Computed values

Hf0.5Zr0.5O2 with the monoclinic P21/c structure, Lu acceptors on 6.25% of the cation sublattice, O-site vacancies (1.56%) providing charge compensation, clamped to the polar phase's (001) plane at 0% biaxial strain, in its own lowest orientation, one quasi-random Hf15Zr15Lu2O63 cell / r²SCAN (remark: not checked against measurements) / mean static permittivity (at fixed strain) 18.6 / static permittivity normal to the film (at fixed strain, with its long axis along the film's normal and its twofold axis in the film's plane) 15.8 / mean optical permittivity 4.66 / lowest principal static permittivity (at fixed strain) 15.5 / middle principal static permittivity (at fixed strain) 20.1 / highest principal static permittivity (at fixed strain) 20.2
substrate-free Hf0.5Zr0.5O2 film 8 cation layers thick, cut parallel to the (100) plane of the tetragonal P42/nmc crystal, indexed on a 3.6 × 3.6 × 5.2 Å cell, Hf and Zr in alternate planes, with 2 H2O taken up on each face per 37 Å² cell / PBEsol on r2SCAN+rVV10 geometries (remark: not checked against measurements; sensitive to the arrangement of H) / magnitude of the difference between its faces' vacuum levels 0.00 eV
amorphous SiO2 with 4.1 OH per nm², C atom (in a molecule with no bond to the surface; bonded to H, C and 2 Co) of intact adsorbed dicobalt hexacarbonyl tert-butylacetylene, coverage 0.69 per nm² / r2SCAN ΔSCF on r2SCAN+rVV10 geometries (remark: not checked against measurements; one small patch, and a learned potential made the glass; the surface is metastable, as it has a lower form) / core-level C 1s binding-energy shift (relative to C bonded to H, C and 2 Co in gaseous CCTBA) -0.60 eV / initial-state part of the C 1s shift (relative to C bonded to H, C and 2 Co in gaseous CCTBA) 0.05 eV / final-state (screening) part of the C 1s shift (relative to C bonded to H, C and 2 Co in gaseous CCTBA) -0.65 eV
Rh (Fm-3m), N trapped at a vacancy, N next to 5 Rh, including the vacancy's formation, N taken from NH3 with release of H2 / RPBE on rescaled r2SCAN geometries (remark: not checked against measurements) / solution energy (without zero-point energy) 3.66 eV / solution energy (with zero-point energy from r2SCAN) 3.25 eV
Si30B8O72 model of borosilicate glass with four B for every 15 Si, reaction B-O + NH3 → B-NH2 + H-O of one molecule with one B-O bond, at one 1.36 Å bond picked for a low transition state, with the attacked B bonded to 3 O, and the leaving O to 1 B and 1 Si at an angle of 141° to the bond, in the product / r2SCAN+rVV10 (remark: the glass is a bond-switching model) / Bader charge of the attacked B 2.38 e / Bader charge of the leaving O -1.50 e / Bader charge of the molecule's N -1.65 e / Bader charge of the transferred H 0.67 e
interstitially incorporated Ru in amorphous Hf2Si2O5N2, mean over cells' lowest sites / r2SCAN+rVV10 on r2SCAN geometries (remark: not checked against measurements; a learned potential made the glass; an electronic state is unsure) / transition level above valence band (+1/0) 1.74 eV / transition level above valence band (0/-1) 2.35 eV
monoclinic ZrO2 (P21/c), Cl on O's site, charge 0, spin 1/2, on the O site with 3 Zr at a mean 2.09 Å, about C1 symmetry, nucleus: Zr with 7 O at 2.06 to 2.30 Å, 3.3 Å from the atom with the most spin / HSE (remark: hardly checked against measurements for such a metal; much of the isotropic part may be the PAW potential's error; the isotropic part is numerically unsure by about 3 MHz; the orbital term is left out, and may be large; the isotropic part lacks core polarization) / isotropic ⁹¹Zr hyperfine coupling a 4.11 MHz
single Ru adatom on one layer of pseudomorphic Ti on Ta(110) / GGA-PBEsol (remark: the program warned about an electronic state; the added element's arrangement is assumed) / distance to the nearest Ti atom (at the easiest hop's saddle) 2.24 Å / height above the clean surface's outermost atom (at the easiest hop's saddle) 1.65 Å / Bader charge (at the easiest hop's saddle) -1.18 e / magnitude of its Hirshfeld spin moment (at the easiest hop's saddle) 0.00 μB
amorphous ternary oxide containing indium and gallium in a mole ratio of 1 to 1, In atom (neighbours O at 2.02, 2.07 and 2.16 Å; nearest metal In at 3.12 Å; 2.83 Å from the defect) with the most spin in its sphere at interstitial H (charge 0; as a hydroxyl; nearest metals Ga at 2.4 Å, Ga at 2.6 Å, In at 2.7 Å, In at 2.8 Å and Ga at 2.8 Å) / HSE06 on r2SCAN geometries (remark: not checked against measurements; a learned potential made the glass; this method's Ga and In couplings were 30 to 70% too small in two measured radicals; the isotropic part lacks core polarization; this form is never the stable one in HSE06) / isotropic ¹¹⁵In hyperfine coupling 4841 MHz / principal ¹¹⁵In hyperfine value (smallest in size) 4721 MHz / principal ¹¹⁵In hyperfine value (middle in size) 4724 MHz / principal ¹¹⁵In hyperfine value (largest in size) 5079 MHz
the reaction SiHCl* → SiCl* + H* on Ni/Si-terminated NiSi(111) / harmonic transition-state theory on RPBE//rev-vdW-DF2 (remark: the saddle is mainly another motion than the bond's breaking) / log10 of the forward rate constant in s⁻¹ (200 °C) 8.7 / log10 of the forward rate constant in s⁻¹ (300 °C) 9.4 / log10 of the forward rate constant in s⁻¹ (400 °C) 9.8 / log10 of the backward rate constant in s⁻¹ (300 °C, per site at unit coverages) 2.8
clean (0001) surface of ruthenium, O atom (bonded to C, and to Ru of the surface) of intact adsorbed tBuCOOH, coverage 0.99 per nm² / PBEsol ΔSCF on r2SCAN+rVV10 geometries (remark: not checked against measurements) / core-level O 1s binding-energy shift (relative to O bonded to C in gaseous tBuCOOH, after adding the adsorbate-free surface's work function) -0.55 eV
orthorhombic HfNiP (Pnma, orthorhombic), r2SCAN structure, axes b < a < c / GGA-PBEsol / product ρλ of resistivity and mean free path (constant mean free path, along a) 15.0 ×10⁻¹⁶ Ω m² / product ρλ of resistivity and mean free path (constant mean free path, along b) 29.3 ×10⁻¹⁶ Ω m² / product ρλ of resistivity and mean free path (constant mean free path, along c) 22.2 ×10⁻¹⁶ Ω m² / product ρλ of resistivity and mean free path (constant mean free path, from the conductivity's mean over directions) 20.6 ×10⁻¹⁶ Ω m²
H at an interstitial site in amorphous InGaZnO4 formed by cooling at 3 K/ps, 168-atom sample no. 1 / r²SCAN (remark: a learned potential made the glass; the activation energy is too high, to judge by measurements; corrected for the glass's own relaxation) / long-range migration barrier from the deepest site (charge +1) 1.38 eV
Cu2O(100) slab with 5.6 bridge-bonded OH per nm² (native Cu oxide model), reaction O-H* + HfCl4 → O-HfCl3* + HCl at a full inhibitor layer of ethanol (bound by EtOH + OH* → C2H5O* + H2O; 5.6 per nm²), less one molecule per cell,, 1.43 nm² cell / r2SCAN+rVV10 / Bader charge of the reacting O atom at the transition state -1.23 e / Bader charge of the reacting H atom at the transition state 0.42 e / Bader charge of the reacting Hf atom at the transition state 2.45 e / Bader charge of the reacting Cl atom at the transition state -0.47 e
hexagonal Lu5Si3 (P63/mcm, hexagonal), r2SCAN structure / GGA-PBEsol / product ρλ of resistivity and mean free path (constant mean free path, along a) 36.4 ×10⁻¹⁶ Ω m² / product ρλ of resistivity and mean free path (constant mean free path, along c) 30.2 ×10⁻¹⁶ Ω m² / product ρλ of resistivity and mean free path (constant mean free path, from the conductivity's mean over directions) 34.1 ×10⁻¹⁶ Ω m²
TiC (Fm-3m), randomly placed C vacancies, 5.8 per 100 lattice sites, or 12% of the C sites / LDA on PBEsol geometries / density of states at the Fermi level 0.25 states/(eV atom)
4H-SiC, Mg–vacancy complex (Mg_Si–V_C), on the hexagonal site of C and the quasi-cubic site of Si, net spin 1 μB at charge -1 and 0 μB at charge -2, in a metastable form at charge -1 / r²SCAN (remark: such values missed their lab check) / emission width at 0 K (hole capture at charge -2) 0.39 eV
ZB ZnO containing 41.7% magnesium (cation basis), stress-free, one quasi-random Zn28Mg20O48 cell / r²SCAN (remark: not checked against measurements) / lattice constant a 4.554 Å
A15 Nb3In, r2SCAN structure / LAK (remark: the lattice has imaginary phonons at 295 K in one or more functionals) / mean Fermi velocity 2.95 ×10⁵ m/s
amorphous TiO2 with 4.1 OH/nm², reaction O-H* + HfCl4 → O-HfCl3* + HCl at a full inhibitor layer of 3-hexyne (bound by hexyne + H* → C6H11*; 2.7 per nm²), less one molecule per cell,, 1.46 nm² cell, gas at 10 Pa / transition-state theory on optB88-vdW//r2SCAN+rVV10 (remark: not checked against measurements; one patch of a glass that a learned potential made; the separated products may be too high; with estimated vibrations) / Arrhenius activation energy of desorption of the gaseous product (250 °C) 0.56 eV / log10 of the rate constant of desorption of the gaseous product in s⁻¹ (250 °C) 10.4
wurtzite GaN (10-10) slab model (space group P63mc, 6 cation layers, no substrate), at +2% biaxial strain, bare / one-shot HSE06 on r2SCAN+rVV10 orbitals and geometries (remark: not checked against measurements) / surface energy (mean of both faces, relative to the equally strained crystal) 1.6 J/m² / energy relative to the bulk wurtzite (P63mc) phase without strain 311.9 meV per cation / energy of the equally strained crystal that it was cut from relative to the bulk wurtzite (P63mc) phase without strain 24.5 meV per cation
the aqueous equilibrium [InCl(H2O)5]²⁺ ⇌ [InCl(OH)(H2O)4]⁺ + H⁺ / LC-ωPBE-D3(BJ)/SMD//B3LYP-D4 with no outer waters and a literature proton hydration energy (remark: the same calculation in ωB97M-V/SMD missed its lab check; the method's mean absolute error on like measurements is 4.1 log units) / pKa at 25 °C 3.2
zincite (ZnO), Ag on the Zn site (Ag_Zn), charge +1, spin 1, about Cs symmetry, nucleus: O with 3 Zn at 2.02 Å and 1 Ag at 2.13 Å, 2.13 Å from the atom with the most spin, mean of 2 alike / HSE / principal ¹⁷O hyperfine value (smallest in size) 4.09 MHz / principal ¹⁷O hyperfine value (middle in size) 7.03 MHz / principal ¹⁷O hyperfine value (largest in size) -89.4 MHz / core-polarization part of the isotropic ¹⁷O hyperfine coupling 28.6 MHz
monoclinic HfO2 (P21/c), F on O's site next to a vacancy of O, on the O site with 4 Hf neighbours at a mean 2.20 Å and the O site with 3 Hf neighbours at a mean 2.08 Å, net spin 1 μB at charge 0 and 0 μB at charge -1 / HISS (remark: the host also self-traps holes; such values missed their lab check) / vertical emission energy if radiative (hole capture at charge -1) 5.35 eV
isolated Mg⁰–Ar⁰ atom pair, lowest electronic state found, relative to the separate atoms / scalar-relativistic PBE0 (remark: not checked against measurements) / interaction energy (0.125 Å apart) 10895.1 eV / interaction energy (0.15 Å apart) 7983.1 eV / interaction energy (0.2 Å apart) 4638.7 eV / interaction energy (0.25 Å apart) 2915.9 eV / interaction energy (0.3 Å apart) 1964.5 eV / interaction energy (0.35 Å apart) 1405.7 eV
NbIrSi (Pnma), r2SCAN structure, axes b < a < c / GGA-PBEsol / product ρλ of resistivity and mean free path (constant mean free path, along a) 48.7 ×10⁻¹⁶ Ω m² / product ρλ of resistivity and mean free path (constant mean free path, along b) 34.9 ×10⁻¹⁶ Ω m² / product ρλ of resistivity and mean free path (constant mean free path, along c) 55.3 ×10⁻¹⁶ Ω m² / product ρλ of resistivity and mean free path (constant mean free path, from the conductivity's mean over directions) 44.6 ×10⁻¹⁶ Ω m²
aqueous conversion of [RuO2F2(H2O)2] (octahedral, triplet) to [RuOF2(OH)2] (trigonal bipyramidal, singlet), balanced by liquid water / ωB97M-V/SMD//B3LYP-D4 with 12 explicit outer waters and a learned potential's vibrations (remark: not checked against measurements; unsure by about 10 kJ/mol) / standard Gibbs energy change at 25 °C 49.0 kJ/mol
a-InGaZnO (In:Ga:Zn = 4:2:3), O atom (bonded to 3 In and 1 Zn; 2.64 Å from the defect) at interstitial H (charge -1; as H on metal; nearest metals In at 2.0 Å, In at 2.0 Å, In at 2.3 Å, Zn at 3.0 Å and Zn at 3.0 Å) / HSE06 on r2SCAN geometries (remark: such values missed their lab check; a learned potential made the glass; usually not the lowest form at this charge; includes a lasting rearrangement of the glass) / quadrupole coupling C_Q of ¹⁷O -3.26 MHz
Cl substituting for Mo at the coincidence interface of tetragonal MoSi2(110) with Ti-terminated TiN(111), substituting for Mo 0.3 Å from the interface plane, one solute atom per 0.71 nm², matched at 4:9 surface cells, rotated by 0.1°, TiN strained by 0.9% and 0.6% / r²SCAN (remark: not checked against measurements; an idealized interface, with no sites tried inside the TiN; the solute relaxes over 1 Å off that site) / segregation energy from a substitutional site in bulk MoSi2 (negative if bound) -2.65 eV
reaction Al(CH3)3* → Al(CH3)2* + CH3* on Al/Sc-terminated Al3Sc(111) precovered with 8.6 Cl per nm², 1.16 nm² cell / r2SCAN+rVV10//rev-vdW-DF2 (remark: the same calculation in rev-vdW-DF2 missed its lab check on clean surfaces' barriers) / activation barrier from the adsorbed reactant 1.09 eV / energy of the transition state relative to the gas-phase reactant 0.49 eV
Si(100)-(2×1), with one Cl on each dimer atom, surface Cl atom (bonded to Hf of the adsorbate; 3.2 Å above the adsorbate-free surface's top heavy atom) beside reacted HfI4 (split into ClHfI3 (with Cl from the slab, with no bond to the surface) and I (on Si)), coverage 0.85 per nm² / PBEsol ΔSCF on r2SCAN+rVV10 geometries (remark: its lab check passed, but had no case like this; other products may be lower) / core-level Cl 2p3/2 binding energy (from the vacuum level of the adsorbate-free surface, calibrated to one measured line) 204.75 eV
zinc-blende InP (F-43m), Sb on In's site, charge +1, 1 unpaired electron, no free-carrier scattering, 1e20 defects/cm³ / r2SCAN + T-matrix and Boltzmann transport (remark: this method missed its lab check on dopants that give free carriers; leaves out scattering by the defect's spin or reorientation) / mean phonon-defect scattering rate from the mass change alone (0.5 THz) 0.00019 ns⁻¹ / mean phonon-defect scattering rate from the mass change alone (1 THz) 0.0046 ns⁻¹ / mean phonon-defect scattering rate from the mass change alone (1.5 THz) 0.060 ns⁻¹ / mean phonon-defect scattering rate from the mass change alone (2 THz) 0.44 ns⁻¹ / mean phonon-defect scattering rate from the mass change alone (3 THz) 0.40 ns⁻¹